We ran HISS on a silicon monovacancy near the interface of Si₂N₂O with the (001) face of silicon (Δz = 3.5 Å into Si from interface 2, site with coordination 4 (all Si)) (remark: one site in one model; a nearby site is lower; a lower state of another sort isn't counted; includes a wider rearrangement of the stack; its rebonding leaves an atom further out short of a bond; not converged with the cell's size; the same calculation in HSE06 missed its lab check) and found that its (+1/0) charge transition level above the Si VBM is 0.87 eV.
We ran r2SCAN+rVV10 on one O atom on free-standing graphene with a single C vacancy whose 3 rim atoms are replaced by N (at its landing spot on the sheet) and found that its distance from the midplane of the sheet is 1.42 Å, its O Bader charge is -0.44 e, its local magnetic moment of O (PAW sphere) is 0.29 μ_B, its nearest-neighbor distance from guest O to sheet N is 1.26 Å, its maximum atomic displacement Δr_max within the membrane is 0.89 Å and its total magnetic moment μ_tot (spin contribution) is 1 μ_B.
We ran hybrid DFT (HSE06) on a gold dopant on a germanium site in rutile germanium dioxide in P4₂/mnm (charge 0, spin 1/2, about C2h symmetry, nucleus: O with 2 Ge at 1.82 to 1.84 Å and 1 Au at 2.10 Å, 2.1 Å from the atom with the most spin, mean of 2 alike) and found that its isotropic ¹⁷O hyperfine constant A_iso is -105 MHz, its ¹⁷O dipolar hyperfine coupling T (A∥ = a_iso + 2T) is -34.3 MHz, its ¹⁷O nuclear quadrupole coupling e²Qq/h is 8.58 MHz, its EFG asymmetry (Vxx − Vyy)/Vzz is 0.27, its N↑ − N↓ in the atom's Voronoi cell is 0.198 electrons and its integrated s spin density inside the atomic PAW sphere is 0.013 electrons.
When a bilayer of MoSiGeN4 (N-Si-N-Mo-N-Ge-N from the bottom) on WSi2N4 in AbBcBbA BaAcAaB stacking (stacking written from the bottom layer up, anion sites capitalized, lattice mismatch fully accommodated by strain) is calculated with rev-vdW-DF2 with spin-orbit coupling (remark: not checked against measurements), the VB edge position at Γ relative to E_vac on the upper side is -5.848 eV, the fraction of the VBM probability density in layer 1 from the bottom is 94 %, the fraction of the VBM probability density in layer 2 from the bottom is 6 %, the conduction band edge at K with respect to the vacuum level above the slab is -4.526 eV, the CBM weight on layer 1 from the bottom is 0.00 % and the CBM weight on layer 2 from the bottom is 100 %.
When the reaction ZnEt* → Zn* + Et* (further dissociation; following ZnEt2 → ZnEt* + Et*; the grafted Zn is bonded to three Al of the surface) on clean (111) surface of Al (1.10 nm² surface cell) is calculated with r2SCAN+rVV10 (remark: not checked against measurements), the ΔrE is 0.40 eV and the reaction energy to the product, at the best site found is -0.14 eV.
We ran RPBE//rev-vdW-DF2 on RhCl3 adsorbed on Rh(100) (remark: the same calculation in rev-vdW-DF2 missed its lab check; a pose with a barely broken bond is lower; some starts fell apart, so it may be short-lived) and found that its adsorption energy (negative values indicate binding) is -3.51 eV and its E_form (ref. Rh(s), HCl(g), H₂(g)) is -1.29 eV.
We ran r2SCAN+rVV10 on the etch step (*N)2(*NH)SiF + HF(g) + NH3(g) → (*N)2SiF2···*NH2 + NH3(g) (HF adding across the Si-N back bond (to *NH), with NH3 as the proton's relay) on β-Si3N4(0001) with 6.0 NH2 and 6.0 NH per nm² (1.50 nm² cell) (remark: this method missed its lab check on barriers) and found that its ΔE‡ relative to the adsorbed state is 1.61 eV, its apparent activation barrier relative to the separated reactants is 0.33 eV, its backward barrier from an intermediate is 0.91 eV and its overall barrier including desorption (largest rise from any state to a later one) is 1.61 eV.
When solid Nb(hmds)(CH2tBu)2(C3H9NSi) (CH2tBu has SMILES CC(C)(C)[CH2-], C3H9NSi has SMILES C[Si](C)(C)[N-2]) (molecular crystal, space group P-1, 4 formula units per primitive cell, hypothetical packing copied from the Ta analogue) is calculated with r2SCAN+rVV10//rev-vdW-DF2 (remark: the same calculation in rev-vdW-DF2 missed its lab check on differences between like compounds), the E_sub (no ZPE or thermal corrections) is 131.7 kJ/mol and the enthalpy of sublimation at 298 K, estimated as the static sublimation energy minus 2RT is 126.7 kJ/mol.
When amorphous indium gallium zinc oxide (In:Ga:Zn = 1:1:4 in atomic ratio) with interstitial hydrogen (N = 156 atoms, sample 1) is calculated with HSE06 (relaxed in HSE06) + transition-state theory with r2SCAN prefactors (remark: a learned potential made the glass; the activation energy is too high, to judge by measurements), the base-10 logarithm of the defect diffusivity in cm²/s at 100 °C in the +1 charge state is -15.4.
When an N atom (in a molecule with no bond to the surface; bonded to H, N and C) of intact adsorbed benzotriazole on silicon (100) surface (2×1) whose dimers each carry one hydrogen atom and one OH group, with all the groups on the same side of the row (adsorbed at an areal density of 0.85/nm²) is calculated with r2SCAN ΔSCF on r2SCAN+rVV10 geometries (remark: its lab check passed, but had no case like this; the surface is metastable, as it has a lower form; less sure, as electrons probably drifted into a level that the hole pulls down), the N 1s core ionization energy (relative to the vacuum level of the surface with no adsorbate, calibrated using one experimental peak) is 406.41 eV.
When the aqueous cleavage of the Si-H bond of Si(OSiH3)2(SiH3)-H (a cluster model of silicon's native oxide) by acid hydrolysis with H3O⁺ (direct mechanism with no adduct intermediate, 3 additional explicit waters, etchant concentration 1 mol/L) is calculated with ωB97M-V/SMD//B3LYP-D4 (remark: this method missed its lab check; probably too high, as the hydronium must stay beside the bond), the Gibbs free energy of association of the separated reactants into the reactant complex at 25 °C is 44.2 kJ/mol, the Gibbs free energy of activation for Si–O bond formation, Si–H bond cleavage and 3 H transfers at 25 °C relative to the separated reactants is 122.6 kJ/mol and the G(product complex) − G(separated reactants) at 25 °C is -43.0 kJ/mol.
We ran DFT (r2SCAN) on an O atom (bonded to 3 In and 1 Ga; 3.18 Å from the defect) at an O vacancy (charge +2; the missing O was bonded to 2 In and 1 Ga; nearest metals In at 2.3 Å, Ga at 2.3 Å, In at 2.4 Å, Ga at 3.2 Å and In at 3.4 Å) in amorphous In-Ga mixed oxide with a molar In-to-Ga ratio of 3:1 (remark: not checked against measurements; a learned potential made the glass; includes a lasting rearrangement of the glass; without the cell's charged background, about 0.2 eV higher per unit of positive charge; with the core hole its sign may differ) and found that its ΔEB(O 1s, initial state) with respect to the pristine-film O average is 0.87 eV and its change in the atom's initial-state O 1s binding energy on introducing the defect is 0.36 eV.
We ran PBE0-D3(BJ)/SMD//B3LYP-D4 on H₂O₂-mediated In–O bond scission in the In₂O₃ model cluster In(OH)₂(H₂O)-OIn(OH)₂(H₂O) in water without cleavage of the etchant's O–O bond (3 additional explicit H₂O, etchant at 1 mol L⁻¹, path starting with binding of the new group at the metal center) (remark: this method missed its lab check; includes the metal's uptake of water; the metal may hold too few waters; forms with a further bridge, which can be much lower, were left out) and found that its ΔG at 25 °C from the separated reactants to the first transition state (In–O bond formation with hydrogen transfer) is -5.1 kJ/mol, its free energy at 25 °C of the intermediate with the bond unbroken and a new non-aqua ligand on the metal centre, relative to the isolated reactants is -41.5 kJ/mol, its Gibbs free energy change ΔG on going from the separated reactants to the second TS (In–O scission) at 25 °C is -6.1 kJ/mol and its G(product complex) − G(separated reactants) at 25 °C is -12.6 kJ/mol.
We ran r2SCAN on r2SCAN+rVV10 geometries on 2H-WSe2 (P63/mmc) with Sb on 2.08% of the Se sites (6.7×10²⁰ cm⁻³) (bulk layered crystal, periodic array of neutral dopants, at the undoped r2SCAN+rVV10 lattice) (remark: the same calculation in HSE06 missed its lab check) and found that its rigid-band optical mass change on switching on spin-orbit coupling (undoped host at the same hole concentration) is -11 %.
When the reaction Mo(N(CH3)2)3* → Mo(N(CH3)2)2* + N(CH3)2* on Mo/Si-terminated tetragonal MoSi2(110) is calculated with rev-vdW-DF2, the length of the breaking Mo-N bond in the transition state is 3.13 Å, the imaginary frequency of the transition state (magnitude, rigid slab) is 68 cm⁻¹, the net adsorbate charge at the transition state from Bader analysis is -0.92 e and the ZPE correction to Ea,fwd is -0.01 eV.
We ran DFT (r2SCAN) on a phosphorus dopant on a silicon site in zircon (ZrSiO₄) (net spin moment: 0 μB for charge +1, 1 μB for charge 0) (remark: one charge is never the lowest (negative U); from an extrapolated curve; such values missed their lab check) and found that its ΔE_rel at q = 0, initial geometry q = +1 is 0.34 eV and its SHR in charge state 0, from the geometry of charge state +1 is 4.1.
We ran HSE06 ΔSCF on a Si atom (bonded to 1 O at 1.61 Å and 3 Si at 2.32 to 2.33 Å; bonded to the added O; 5.6 Å into the Si from the Si/SiO2 interface at the channel's upper face) at interstitial O (charge 0; 6.5 Å into the Si from the Si/SiO2 interface at the channel's upper face) in a stack of HfO₂/SiO₂ on a (001)-oriented silicon substrate (remark: atoms' shifts narrowly missed their lab check; one small model of the interface; the frozen core made Si's shifts 12% too large in test molecules) and found that its Si 2p core-level shift relative to the same atom in the defect-free structure is 0.54 eV.
When a Ga atom (bonded to 5 O; 2.72 Å from the defect) at an O vacancy with one H 2.1 Å away (charge -1; as H on metal; the missing O was bonded to 2 Ga and 1 Zn; the metals nearest to the vacant site are Ga at 1.6 Å, Zn at 1.9 Å, Ga at 1.9 Å, Ga at 2.7 Å and Zn at 3.4 Å) in amorphous oxide with a metal composition of In:Ga:Zn = 2:1:1 is calculated with DFT (r2SCAN) (remark: not checked against measurements; a learned potential made the glass; it may ionize in a larger cell; metals trap two of the electrons, and in HSE06 such forms are almost never as stable as charge +1; without the cell's charged background, about 0.2 eV higher per unit of positive charge; with the core hole its sign may differ), the ΔEB(Ga 1s, initial state) with respect to the pristine-film Ga average is 0.01 eV and the change in the atom's initial-state Ga 1s binding energy on introducing the defect is 0.46 eV.
We ran LAK with a full core hole on r2SCAN geometries on the mean spectrum of 8 random O atoms in amorphous oxide with a metal composition of In:Ga:Zn = 2:2:1 (pristine structure from quench run 7, 1 eV line broadening, absolute energy scale set by the measured peak of ZnO) (remark: such values missed their lab check; a learned potential made the glass) and found that its O K-edge absorption threshold (taken at a cross-section of 0.25 Mb) is 532.14 eV, its E_centroid (O K-edge XAS, 528–548 eV) is 538.56 eV, its energy position of peak 1 of 2 in the O K-edge X-ray absorption near-edge structure is 534.4 eV and its O K-edge photoabsorption peak location (no. 2 of 2) is 537.1 eV.
When polar Pca2₁ ZrO₂ with cation-site fractions of 3.12% Ba and 3.12% W (σ = 0, one Zr₃₀BaWO₆₄ SQS supercell, coherent polarization reversal with polar/spacer layer exchange) is calculated with r2SCAN+rVV10 (remark: not checked against measurements), the ferroelectric switching barrier is 30.7 meV per formula unit, the end-point energy difference of the switching path (final minus initial) at fixed dopant arrangement is 0.3 meV per formula unit and the Ps along c (ΔP/2) is 52.3 μC/cm².
We ran DFT (r2SCAN) on a freestanding [111]-oriented nanowire, 1.97 nm in diameter, of Ta (tantalum) in Im3̄m (48 atoms per period) and found that its fractional coordination loss 1 − ⟨Z⟩/Z_bulk of the ideal cut (neighbors within 3.44 Å) is 14 % and its proportion of under-coordinated atoms in the unrelaxed, as-cut geometry is 44 %.
When the band of the antisymmetric C-H stretch of CH3 bonded to N (the higher in wavenumber of 2 such; 6 modes per cell) at the reacting site after the step B-O-H* + Hf(NMe2)4 → B-O-Hf(NMe2)3* + HNMe2 (earlier: BCl3 binds at O-H and loses Cl as HCl, then H2O replaces the grafted group's Cl with OH, releasing HCl (twice)) on α-cristobalite SiO2(101) with 4.9 single silanols per nm² (1.6 nm² cell) is calculated with rev-vdW-DF2 (remark: the product may have lower forms), the average interatomic distance in the bonds that stretch is 1.102 Å.
We ran r2SCAN+rVV10 on AlEt3 adsorbed on bare bixbyite Y2O3(111) (adsorbed without dissociation, 0.52/nm²) and found that its energy cost of deforming the surface to its adsorbed geometry is 0.38 eV, its molecular deformation energy on adsorption is 0.79 eV, its interaction energy (E_int) of the distorted fragments, adsorbate and surface is -4.48 eV and its dispersion component of the adsorption energy from the nonlocal correlation functional is -0.61 eV.
We ran LAK on r2SCAN geometries on an In atom (neighbours O at 2.04, 2.08, 2.15, 2.17 and 2.19 Å; nearest metal Ga at 2.99 Å; 4.38 Å from the defect) at an O vacancy with one H 3.5 Å away (charge 0; as H on metal; the missing O was bonded to 2 In, 1 Ga and 1 Zn; the metals nearest to the vacant site are Zn at 1.9 Å, In at 1.9 Å, Zn at 2.7 Å, In at 2.7 Å and In at 3.5 Å) in amorphous oxide with a metal composition of In:Ga:Zn = 4:1:1 (remark: not checked against measurements; a learned potential made the glass; it may ionize in a larger cell; the isotropic part lacks core polarization; this form is never the stable one in HSE06) and found that its isotropic hyperfine parameter a for In-115 is 54.9 MHz, its principal hyperfine parameter Aii of ¹¹⁵In (smallest in magnitude) is 53.5 MHz, its ¹¹⁵In HFCC (intermediate-magnitude principal component) is 53.7 MHz and its ¹¹⁵In HFCC (largest-magnitude principal component) is 57.5 MHz.